First-principles data

crystal; case; method; remark; result
silicon (100)-(2×1) with a single hydrogen on each dimer atom; "etch step F2(g) → F (on a further Si) + F (on its neighbour Si), with the surface's Si-Si parted (the first reaction of F2 near the Si-Si dimer bond of (*Si)2(*SiH)SiH; doped with P; P in place of a subsurface Si, two bonds from the site), periodic surface cell, 1.18 nm² in area"; r²SCAN+rVV10; "this method missed its lab check on barriers; another bond may react more easily; no saddle was found; the path was followed in a higher electronic state"; activation energy referenced to the starting configuration of the path 0.00 eV
silanol-terminated SiO2(101) in the α-cristobalite structure, α_OH = 4.9 OH/nm² (single silanols only); "reaction O-Hf(NEt2)3* + H2O → O-Hf(NEt2)2(OH)* + HNEt2 (co-reactant's ligand exchange; following O-H* + Hf(NEt2)4 → O-Hf(NEt2)3* + HNEt2; the grafted Hf is bonded to one O and one OH of the surface), slab model with a 1.63 nm² lateral cell"; HSE06-D3(BJ)//r²SCAN+rVV10; "r2SCAN+rVV10 missed its lab check on barriers; a barrierless path may exist; a lower path may exist"; "E_a from the adsorbed state 0.59 eV; apparent barrier referenced to separated reactants -0.22 eV; reverse activation barrier measured from the adsorbed final state 0.60 eV; overall kinetic barrier for reaction and desorption (largest cumulative climb between any state and a later one) 0.64 eV"
non-crystalline HfO2 with 6.7 surface OH groups per square nanometer; "reaction [C5H7O2]* + Ru(EtCp)2 → EtCp* + [C5H7O2]Ru(EtCp)* (Ru(EtCp)2 = bis(ethylcyclopentadienyl)ruthenium) at a full inhibitor layer of acetylacetone (enol) (bound by Hacac + OH* → C5H7O2* + H2O; 3.3 per nm²), less one molecule per cell,, 1.19 nm² of surface per supercell"; HSE06-D3(BJ)//r²SCAN+rVV10; "not checked against measurements; crowded by its periodic images; from a constrained structure, not a true saddle; one patch of a glass that a learned potential made"; activation barrier relative to the adsorbed state 5.39 eV
otherwise bare Si(001)-2×1 surface with rebonded SB-type steps; reaction Br* + H* → HBr(g) (recombinative desorption) at two neighbouring rebonded atoms at a step's foot (Si-Br and Ge-H), slab model with a 4.73 nm² lateral cell; rev-vdW-DF2//r²SCAN+rVV10; "r2SCAN+rVV10 missed its lab check on barriers; a structure isn't fully relaxed; no saddle was found; the steps were kept buckled, though a level form with spins is lower in some methods"; energy barrier 2.33 eV
AlN(0001) slab in which three of every four top aluminum atoms carry NH2 and the fourth carries NH3; reaction N-H* + Ru(EtCp)(NC4H4) → N-Ru(NC4H4)* + EtCpH (Ru(EtCp)(NC4H4) = (ethylcyclopentadienyl)(pyrrolyl)ruthenium), 1.00 nm² of surface per supercell; r²SCAN+rVV10; "this method missed its lab check on barriers; a higher saddle may lie on the way; a lower path may exist; crowded by its periodic images; the polar slab has an unscreened field"; "activation barrier relative to the adsorbed state 2.59 eV; transition-state energy referenced to the reactants at infinite separation 1.79 eV"
bare TiN(100); "reaction MoCp2H2 → C10H11Mo* + H* (by C-H scission, with the H going to the surface's N; MoCp2H2 = bis(cyclopentadienyl)dihydridomolybdenum), 1.16 nm² cell"; optB88-vdW//r²SCAN+rVV10; "r2SCAN+rVV10 missed its lab check on barriers; a higher saddle may lie on the way; crowded by its periodic images; the adsorbed molecule has a nearly broken bond"; activation barrier relative to the adsorbed state 1.30 eV
β-Si3N4(0001) (surface groups per nm²: 6.0 Si-H, 6.0 NH); "reaction BuSH → SBu* + H* (by S-H scission, opening one of the surface's Si-N bonds; BuSH = butanethiol), 1.50 nm² of surface per supercell"; r²SCAN+rVV10; "this method missed its lab check on barriers; a lower path may exist"; "activation barrier relative to the adsorbed state 1.91 eV; transition-state energy referenced to the reactants at infinite separation 1.35 eV"
germanium (100) surface in the 2×1 reconstruction with one chlorine atom at each end of every dimer; etch step (*Ge)2(*GeCl)GeCl + HF(g) → (*Ge)2(*GeCl)GeF + HCl(g) (HF replacing Cl), simulation box with 1.28 nm² in-plane area; rev-vdW-DF2//r²SCAN+rVV10; r2SCAN+rVV10 missed its lab check on barriers; "E_a (from the adsorbed state) 0.92 eV; ΔE‡ measured from the separated reactants 0.65 eV; E(TS) − E(adsorbed products) 0.43 eV; overall barrier height (greatest energy of any state above any preceding one, desorption steps included) 0.92 eV"